Simulation summary

Q: What does PBE give for a (100) slab of Sr₂TiSnO₆ [No. 87] (film 8.5 angstroms in thickness)?
A: The computed VBM–CBM gap is 2.43 eV.

Task: estimate the LDA result for the (11-20) surface of GaAlSb2 [R3m] (4.3 Å film).
Answer: surface formation energy 0.58 J m⁻²

Task: estimate the PBE result for Pb6SSe5 [C2/m].
Answer: average volume per atom 29.6 Å^3/atom

Task: estimate the PBE result for the (100) surface of HfSnO4 [Cmmm] (6.8 Å film).
Answer: average distance from each atom to its closest neighbor 2.012 Å, film thickness (nucleus to nucleus) 6.334 Å and shortest interatomic distance 1.958 Å

Q: What does PBEsol give for SnGeO₄ [No. 47]?
A: The average volume per atom is 10.9 Å^3/atom.

Q: What does PBEsol give for Ba3SrAl2Nb2O12 [I4mm]?
A: The G_Hill is 109.2 GPa, the E_VRH is 269.8 GPa, the maximum zone-centre vibrational frequency of the computational cell is 876.2 cm-1, the mixing enthalpy with respect to P4/mmm Sr₂AlNbO₆ and P4/mmm Ba₂AlNbO₆ is 1.826 meV/atom, the polycrystalline Poisson's ratio ν (Hill average) is 0.236 and the longitudinal sound velocity v_l (polycrystalline) is 7.143 km s⁻¹.

Task: estimate the HSE03 result for a (112̄0) slab of w-BN [No. 186] (film 3.8 angstroms in thickness).
Answer: E_vac − E_VBM 6.90 eV

Task: estimate the MACE-MPA-0 (machine-learned potential) result for the neutral Oᵢ defect in Ge₃Si₃N₈ [No. 174] (pure-element reservoirs, 28-atom supercell).
Answer: E_f 1.66 eV

Q: What does HSE06 give for a sheet of VCrCl6?
A: The net magnetic moment μ is 0.62 μ_B/atom.

Q: What does SevenNet-l3i5+D3(BJ) (machine-learned potential) give for Hg₃BiSbS₂Cl₈ [No. 8]?
A: The bulk elastic modulus is 29 GPa.

Q: What does HSE06@PBE give for a (010) slab of InGaAlN₃ [No. 8] (film 6.5 angstroms in thickness)?
A: The computed minimum direct band gap is 2.525 eV.

Task: estimate the PBE result for the (010) surface of K2PtS2 [Immm] (13.7 Å film).
Answer: CBM depth below vacuum 3.35 eV

Q: What does LDA give for the Hg_Li defect in LiF [No. 139] (+0.5% biaxial strain in the (001) plane, 1/16 doping) (remark: doubtful: it includes the strain energy of another functional's geometry)?
A: The energy of substitution is 7.49 eV.

Task: estimate the PBEsol result for the (100) surface of TiSiO4 [Cmmm] (15.6 Å film).
Answer: CBM depth below vacuum 6.60 eV

Q: What does rev-vdW-DF2 give for a (100) slab of Hf₃Ge₂ [No. 127] (film 7.1 angstroms in thickness)?
A: The electron work function is 4.10 eV.

Q: What does PBE give for Al4P3As [Amm2]?
A: The average volume per atom is 21.6 Å^3/atom.

Q: What does PET-MAD-S 1.6 (machine-learned potential) give for Bi4Se3SI4 [Pm]?
A: The average volume per atom is 34.4 Å^3/atom.

Q: What does PBE give for HfSn₂Se₆ [No. 12] (remark: doubtful: it includes the strain energy of another functional's geometry)?
A: The E_form is -0.62 eV per atom.

Task: estimate the PBEsol result for the neutral V_Sb defect (next to 2 Cd, 6 Na and 1 Sr) in Na₂SrCdSb₂ [No. 26] (cell size N_atoms = 24) (remark: doubtful).
Answer: total spin moment per cell 0.332 μ_B and highest spin magnetic moment among all atomic sites 0.024 μ_B

Q: What does MACE-MPA-0 (machine-learned potential) give for Hg₂SSe [No. 31]?
A: The bulk elastic modulus is 43 GPa.

Task: estimate the PBEsol result for Ga₂NAs [No. 156].
Answer: average volume per atom 16.6 Å^3/atom

Task: estimate the PET-MAD-S 1.6 (machine-learned potential) result for a (110) slab of SnPtTe₄ [No. 74] (film 8.5 angstroms in thickness).
Answer: surface formation energy 0.31 J m⁻²

Q: What does PBE give for Al₃GaN₄ [No. 215]?
A: The mixing enthalpy with respect to F4̄3m AlN and F4̄3m GaN is 2.029 meV/atom.

Task: estimate the PBE result for a (112̄0) slab of InScO₃ [No. 161] (film 5.5 angstroms in thickness).
Answer: E_vac − E_VBM 6.48 eV